Calculated properties

With PBE, we obtain for Sr4MnO5 (Pmmm) a net moment of 0.00 μB per atom.
Calculations on FePO4-II with r2SCAN+U yield a net moment of 0.00 μB per atom.